Simulation summary

transition-state theory with Eckart tunneling on ωB97M-V//ωB97X-D3(BJ) predicts that the gas-phase ligand exchange Co(acac)2 + AlH3 → CoH(acac) + AlH2(acac) (acac: acetylacetonate) (remark: not checked against measurements; in ωB97M-V at 300 °C it's limited by collisions, so only an upper bound; one step's saddle wasn't found in DFT; overstated, as the saddle lies below the reactants) has a log10 of the reaction probability per collision (100 °C, high-pressure limit) of 0.0, a log10 of the reaction probability per collision (200 °C, high-pressure limit) of 0.0, a log10 of the reaction probability per collision (300 °C, high-pressure limit) of 0.0 and a log10 of the reaction probability per collision (400 °C, high-pressure limit) of 0.0.
transition-state theory with Eckart tunneling on ωB97M-V//ωB97X-D3(BJ) gives the gas-phase reaction H2O + Si(OCH3)(OSiH3)3 → CH3OH + Si(OH)(OSiH3)3 (second reactant: a molecular model of a methoxy group; surface modeled: silica) (remark: not checked against measurements) a log10 of the reaction probability per collision (100 °C, high-pressure limit) of -18.1, a log10 of the reaction probability per collision (200 °C, high-pressure limit) of -15.6, a log10 of the reaction probability per collision (300 °C, high-pressure limit) of -13.9 and a log10 of the reaction probability per collision (400 °C, high-pressure limit) of -12.6.
transition-state theory with Eckart tunneling on ωB97M-V//ωB97X-D3(BJ) predicts that the gas-phase oxidative addition Pt(CH3)2(cod) + SiH2Cl2 → PtH(SiHCl2)(CH3)2(cod) (cod: 1,5-cyclooctadiene) (remark: this method missed its lab check on rates; may be far slower at low pressure) has a log10 of the reaction probability per collision (100 °C, high-pressure limit) of -13.1, a log10 of the reaction probability per collision (200 °C, high-pressure limit) of -11.8, a log10 of the reaction probability per collision (300 °C, high-pressure limit) of -10.9 and a log10 of the reaction probability per collision (400 °C, high-pressure limit) of -10.2.
transition-state theory on optB88-vdW//r2SCAN+rVV10 predicts that the reaction C6H13S* + H2 → HexSH + H* at a full inhibitor layer of hexanethiol (bound by HexSH + OH* → C6H13S* + H2O; 4.5 per nm²) on amorphous Al2O3 with 7.2 OH per nm² (1.11 nm² cell, gas at 10 Pa) (remark: r2SCAN+rVV10 missed its lab check on layers' densities and losses; an upper limit; one patch of a glass that a learned potential made; the slab has a lower form) has a log10 of the reaction probability per collision (250 °C) of -19.5.
transition-state theory on ωB97M-V//r2SCAN+rVV10 gives the reaction O-H* + Hf(NEtMe)4 → O-Hf(NEtMe)3* + HNEtMe (with further changes of bonds; Hf(NEtMe)4 = tetrakis(ethylmethylamido)hafnium) on amorphous SiO2 with 4.1×10¹⁴ OH/cm² (1.45 nm² supercell, gas pressure 10 Pa) (remark: r2SCAN+rVV10 missed its lab check on sticking probabilities; an upper limit; no saddle was found; one patch of a glass that a learned potential made; the slab has a lower form) a log10 of the reaction probability per collision (250 °C) of 0.0.
transition-state theory with Eckart tunneling on ωB97M-V//ωB97X-D3(BJ) gives the gas-phase reaction C6H5NH2 + cyclo[OSiH2OSiH2OSiH2] → C6H5NHSiH2OSiH2OSiH2OH (second reactant: a molecular model of a siloxane ring of three Si; surface modeled: silica) (remark: not checked against measurements) a log10 of the reaction probability per collision (100 °C, high-pressure limit) of -22.1, a log10 of the reaction probability per collision (200 °C, high-pressure limit) of -18.7, a log10 of the reaction probability per collision (300 °C, high-pressure limit) of -16.5 and a log10 of the reaction probability per collision (400 °C, high-pressure limit) of -14.9.
transition-state theory on rev-vdW-DF2//r2SCAN+rVV10 gives the reaction Mo(C6H6)2 → C12H11Mo* + H* (by C-H scission) at a full inhibitor layer of aniline (bound by aniline → C6H6N* + ½ H2; 2.6 per nm²) on bare Mo(110) (1.54 nm² cell, gas at 10 Pa) (remark: not checked against measurements; a structure isn't fully relaxed; an unconfirmed saddle; the inhibitors move aside, over an unknown barrier; with estimated vibrations) a log10 of the reaction probability per collision (250 °C) of -17.0.
transition-state theory on r2SCAN+rVV10 gives the reaction O-H* + Zr(NMe2)4 → O-Zr(NMe2)3* + HNMe2 (Zr(NMe2)4 = tetrakis(dimethylamido)zirconium) at a full inhibitor layer of (dimethylamino)trimethylsilane (bound by SiMe3(NMe2) + H* → SiC3H9* + C2H7N; 3.0 per nm²) on hydroxylated (-111) surface of monoclinic ZrO2, with 4.5 bridging OH groups per nm² (1.33 nm² supercell, gas pressure 10 Pa) (remark: not checked against measurements; a higher saddle may lie on the way; no saddle was found; the products lie above the transition state; with estimated vibrations) a log10 of the reaction probability per collision (250 °C) of -39.1.
transition-state theory on optB88-vdW//r2SCAN+rVV10 predicts that the reaction MoCl5 → MoCl4* + Cl* at a full inhibitor layer of 1-hexene (bound by BuCHCH2 → C6H11* + ½ H2; 3.4 per nm²) on bare tungsten(110) (1.48 nm² supercell, gas pressure 10 Pa) (remark: not checked against measurements; from a constrained structure, not a true saddle; the inhibitors move aside, over an unknown barrier; the rate leaves out the wait in a deeper state, so may be far too fast; the top may be a constrained point on the way into the layer; with estimated vibrations) has a log10 of the reaction probability per collision (400 °C) of 0.0.
transition-state theory with Eckart tunneling on ωB97M-V//ωB97X-D3(BJ) gives the gas-phase ligand exchange SiH3N(CH3)2 + AlH3 → SiH4 + AlH2(N(CH3)2) (remark: not checked against measurements; overstated, as the saddle lies below the reactants) a log10 of the reaction probability per collision (100 °C, high-pressure limit) of -0.2, a log10 of the reaction probability per collision (200 °C, high-pressure limit) of -0.9, a log10 of the reaction probability per collision (300 °C, high-pressure limit) of -1.5 and a log10 of the reaction probability per collision (400 °C, high-pressure limit) of -2.0.
transition-state theory on optB88-vdW//r2SCAN+rVV10 gives the reaction O-H* + MoO2Br2 → O-MoO2Br* + HBr on H/O/TiN(111) with a full O layer on the next-layer N sites and an H:O ratio of 1:3, H sitting on O (0.93 nm² supercell, gas pressure 10 Pa) (remark: r2SCAN+rVV10 missed its lab check on sticking probabilities; the path was followed in a higher electronic state) a log10 of the reaction probability per collision (250 °C) of -2.2.
transition-state theory with Eckart tunneling on ωB97M-V//ωB97X-D3(BJ) gives the gas-phase ligand exchange Ru(MeCp)2 + AlH3 → RuH(MeCp) + AlH2(MeCp) (remark: not checked against measurements; in ωB97M-V at 300 °C it's limited by the products' separation, so only an upper bound) a log10 of the reaction probability per collision (100 °C, high-pressure limit) of -34.2, a log10 of the reaction probability per collision (200 °C, high-pressure limit) of -26.2, a log10 of the reaction probability per collision (300 °C, high-pressure limit) of -20.9 and a log10 of the reaction probability per collision (400 °C, high-pressure limit) of -17.2.
transition-state theory with Eckart tunneling on ωB97M-V//ωB97X-D3(BJ) predicts that the gas-phase silylation Ru(CH3)Cp(CO)2 + Si2H6 → Ru(SiH3)Cp(CO)2 + SiH3CH3 (remark: not checked against measurements; part of the path wasn't followed, so the barrier may be higher) has a log10 of the reaction probability per collision (100 °C, high-pressure limit) of -27.3, a log10 of the reaction probability per collision (200 °C, high-pressure limit) of -22.8, a log10 of the reaction probability per collision (300 °C, high-pressure limit) of -19.9 and a log10 of the reaction probability per collision (400 °C, high-pressure limit) of -17.8.
transition-state theory with Eckart tunneling on ωB97M-V//ωB97X-D3(BJ) gives the gas-phase abstraction Ru(CH2CHCHCH2)(PhEt) + OH → Ru(cyclo[C(CH2CH2)CHCHCHCHCH])(CH2CHCHCH2) + H2O (PhEt: ethylbenzene) (remark: not checked against measurements; overstated, as the saddle lies below the reactants) a log10 of the reaction probability per collision (100 °C, high-pressure limit) of -3.0, a log10 of the reaction probability per collision (200 °C, high-pressure limit) of -3.3, a log10 of the reaction probability per collision (300 °C, high-pressure limit) of -3.5 and a log10 of the reaction probability per collision (400 °C, high-pressure limit) of -3.6.
transition-state theory with Eckart tunneling on ωB97M-V//ωB97X-D3(BJ) predicts that SiF4 + Al(CH3)3 → SiF3CH3 + Al(CH3)2F (gas-phase ligand exchange) (remark: not checked against measurements) has a log10 of the reaction probability per collision (100 °C, high-pressure limit) of -8.9, a log10 of the reaction probability per collision (200 °C, high-pressure limit) of -8.1, a log10 of the reaction probability per collision (300 °C, high-pressure limit) of -7.5 and a log10 of the reaction probability per collision (400 °C, high-pressure limit) of -7.1.
transition-state theory with Eckart tunneling on ωB97M-V//ωB97X-D3(BJ) gives Rh(acac) + SiH2Cl2 → Rh(SiH2Cl)(acac)Cl (oxidative addition, gas phase) (acac: acetylacetonate) (remark: this method missed its lab check on rates; in ωB97M-V at 300 °C it's limited by collisions, so only an upper bound; a ground state's spin is unsure; needs a change of spin, so may be far slower; overstated, as the saddle lies below the reactants; may be far slower at low pressure) a log10 of the reaction probability per collision (100 °C, singlet path, high-pressure limit) of 0.0, a log10 of the reaction probability per collision (200 °C, singlet path, high-pressure limit) of 0.0, a log10 of the reaction probability per collision (300 °C, singlet path, high-pressure limit) of 0.0 and a log10 of the reaction probability per collision (400 °C, singlet path, high-pressure limit) of 0.0.
transition-state theory with Eckart tunneling on ωB97M-V//ωB97X-D3(BJ) gives BCl3 + SiH3 → BCl2 + SiH3Cl (abstraction, gas phase) a log10 of the reaction probability per collision (100 °C, high-pressure limit) of -11.2, a log10 of the reaction probability per collision (200 °C, high-pressure limit) of -9.7, a log10 of the reaction probability per collision (300 °C, high-pressure limit) of -8.7 and a log10 of the reaction probability per collision (400 °C, high-pressure limit) of -7.9.
transition-state theory with Eckart tunneling on ωB97M-V//ωB97X-D3(BJ) predicts that TaCl5 + CH3 → TaCl4 + CH3Cl (abstraction, gas phase) (remark: not checked against measurements; strong spin-orbit coupling is left out) has a log10 of the reaction probability per collision (100 °C, high-pressure limit) of -9.7, a log10 of the reaction probability per collision (200 °C, high-pressure limit) of -8.4, a log10 of the reaction probability per collision (300 °C, high-pressure limit) of -7.5 and a log10 of the reaction probability per collision (400 °C, high-pressure limit) of -6.9.
transition-state theory with Eckart tunneling on ωB97M-V//ωB97X-D3(BJ) (ωB97X-V for some structures) predicts that the gas-phase silylation WOCl4 + SiH4 → WO(SiH3)Cl3 + HCl (remark: not checked against measurements) has a log10 of the reaction probability per collision (100 °C, high-pressure limit) of -22.7, a log10 of the reaction probability per collision (200 °C, high-pressure limit) of -18.6, a log10 of the reaction probability per collision (300 °C, high-pressure limit) of -15.9 and a log10 of the reaction probability per collision (400 °C, high-pressure limit) of -14.0.
transition-state theory with Eckart tunneling on ωB97M-V//ωB97X-D3(BJ) predicts that the gas-phase abstraction TaBr5 + H → TaBr4 + HBr (remark: not checked against measurements; strong spin-orbit coupling is left out) has a log10 of the reaction probability per collision (100 °C, high-pressure limit) of -3.5, a log10 of the reaction probability per collision (200 °C, high-pressure limit) of -3.1, a log10 of the reaction probability per collision (300 °C, high-pressure limit) of -2.8 and a log10 of the reaction probability per collision (400 °C, high-pressure limit) of -2.6.
transition-state theory with Eckart tunneling on ωB97M-V//ωB97X-D3(BJ) gives Mo(CO)5 + CH3OH → MoH(CH3O)(CO)5 (gas phase, oxidative addition) (remark: this method missed its lab check on rates; may be far slower at low pressure) a log10 of the reaction probability per collision (100 °C, high-pressure limit) of -17.7, a log10 of the reaction probability per collision (200 °C, high-pressure limit) of -15.0, a log10 of the reaction probability per collision (300 °C, high-pressure limit) of -13.2 and a log10 of the reaction probability per collision (400 °C, high-pressure limit) of -11.9.
transition-state theory on optB88-vdW//r2SCAN+rVV10 predicts that the reaction O-H* + Ru(EtCp)2 → O-Ru(EtCp)* + EtCpH (Ru(EtCp)2 = bis(ethylcyclopentadienyl)ruthenium) at a full inhibitor layer of acetylacetone (enol) (bound by Hacac + OH* → C5H7O2* + H2O; 3.1 per nm²) on amorphous Ta2O5 with 4.7×10¹⁴ OH/cm² (1.27 nm² supercell, gas pressure 10 Pa) (remark: not checked against measurements; no saddle was found; one patch of a glass that a learned potential made; the products lie above the transition state; the slab has a lower form; with estimated vibrations) has a log10 of the reaction probability per collision (250 °C) of -12.8.
transition-state theory with Eckart tunneling on ωB97M-V//ωB97X-D3(BJ) gives the gas-phase protolysis Ni(CH2CHCH2)Cp + HCOOH → Ni(CH2CHCH2)(HCOO) + CpH (remark: this method missed its lab check on rates; part of the path wasn't followed, so the barrier may be higher) a log10 of the reaction probability per collision (100 °C, high-pressure limit) of -13.7, a log10 of the reaction probability per collision (200 °C, high-pressure limit) of -12.1, a log10 of the reaction probability per collision (300 °C, high-pressure limit) of -10.9 and a log10 of the reaction probability per collision (400 °C, high-pressure limit) of -10.1.
transition-state theory with Eckart tunneling on ωB97M-V//ωB97X-D3(BJ) predicts that the gas-phase ligand exchange Ir(acac)(CO)2 + Si2H6 → IrH(CO)2 + CH3C(O)CHC(CH3)OSiH2SiH3 (acac: acetylacetonate) (remark: not checked against measurements) has a log10 of the reaction probability per collision (100 °C, high-pressure limit) of -18.6, a log10 of the reaction probability per collision (200 °C, high-pressure limit) of -15.4, a log10 of the reaction probability per collision (300 °C, high-pressure limit) of -13.6 and a log10 of the reaction probability per collision (400 °C, high-pressure limit) of -12.4.
transition-state theory with Eckart tunneling on ωB97M-V//ωB97X-D3(BJ) gives the gas-phase silylation ScCp3 + SiH4 → Sc(SiH3)Cp2 + CpH (remark: not checked against measurements) a log10 of the reaction probability per collision (100 °C, high-pressure limit) of -20.0, a log10 of the reaction probability per collision (200 °C, high-pressure limit) of -16.6, a log10 of the reaction probability per collision (300 °C, high-pressure limit) of -14.4 and a log10 of the reaction probability per collision (400 °C, high-pressure limit) of -12.8.
transition-state theory with Eckart tunneling on ωB97M-V//ωB97X-D3(BJ) predicts that the gas-phase protolysis WCl6 + HN(CH3)2 → W(N(CH3)2)Cl5 + HCl (remark: this method missed its lab check on rates) has a log10 of the reaction probability per collision (100 °C, high-pressure limit) of -15.1, a log10 of the reaction probability per collision (200 °C, high-pressure limit) of -13.0, a log10 of the reaction probability per collision (300 °C, high-pressure limit) of -11.7 and a log10 of the reaction probability per collision (400 °C, high-pressure limit) of -10.7.
transition-state theory on r2SCAN+rVV10 predicts that the reaction Hf(NO3)4 → HfN4O12* (with its ring open) on bare copper(111) (0.88 nm² supercell, gas pressure 10 Pa) (remark: this method missed its lab check on sticking probabilities; an upper limit; no saddle was found) has a log10 of the reaction probability per collision (250 °C) of 0.0.
transition-state theory with Eckart tunneling on ωB97M-V//ωB97X-D3(BJ) predicts that the gas-phase addition OsO4 + H2O → OsO3(OH)2 (remark: not checked against measurements; may be far slower at low pressure) has a log10 of the reaction probability per collision (100 °C, high-pressure limit) of -19.5, a log10 of the reaction probability per collision (200 °C, high-pressure limit) of -16.2, a log10 of the reaction probability per collision (300 °C, high-pressure limit) of -14.0 and a log10 of the reaction probability per collision (400 °C, high-pressure limit) of -12.4.
transition-state theory with Eckart tunneling on ωB97M-V//ωB97X-D3(BJ) predicts that the gas-phase protolysis SiH3CH3 + HCl → SiH3Cl + CH4 (remark: this method missed its lab check on rates) has a log10 of the reaction probability per collision (100 °C, high-pressure limit) of -27.4, a log10 of the reaction probability per collision (200 °C, high-pressure limit) of -22.3, a log10 of the reaction probability per collision (300 °C, high-pressure limit) of -19.1 and a log10 of the reaction probability per collision (400 °C, high-pressure limit) of -16.7.
transition-state theory with Eckart tunneling on ωB97M-V//ωB97X-D3(BJ) predicts that the gas-phase oxidative addition CoCp(CO) + CH4 → CoH(CH3)Cp(CO) (remark: this method missed its lab check on rates; needs a change of spin, so may be far slower; may be far slower at low pressure) has a log10 of the reaction probability per collision (100 °C, singlet path, high-pressure limit) of -17.4, a log10 of the reaction probability per collision (200 °C, singlet path, high-pressure limit) of -14.7, a log10 of the reaction probability per collision (300 °C, singlet path, high-pressure limit) of -12.9 and a log10 of the reaction probability per collision (400 °C, singlet path, high-pressure limit) of -11.7.
transition-state theory with Eckart tunneling on ωB97M-V//ωB97X-D3(BJ) predicts that the reaction of IrF6 with HI to form IrF5I and HF in the gas phase (remark: this method missed its lab check on rates; overstated, as the saddle lies below the reactants; strong spin-orbit coupling is left out) has a log10 of the reaction probability per collision (100 °C, high-pressure limit) of -2.0, a log10 of the reaction probability per collision (200 °C, high-pressure limit) of -2.0, a log10 of the reaction probability per collision (300 °C, high-pressure limit) of -1.9 and a log10 of the reaction probability per collision (400 °C, high-pressure limit) of -1.9.
transition-state theory with Eckart tunneling on ωB97M-V//ωB97X-D3(BJ) predicts that the gas-phase ligand exchange MoH2Cp2 + BCl3 → MoHCp2Cl + BHCl2 (remark: not checked against measurements) has a log10 of the reaction probability per collision (100 °C, high-pressure limit) of -11.0, a log10 of the reaction probability per collision (200 °C, high-pressure limit) of -10.0, a log10 of the reaction probability per collision (300 °C, high-pressure limit) of -9.3 and a log10 of the reaction probability per collision (400 °C, high-pressure limit) of -8.8.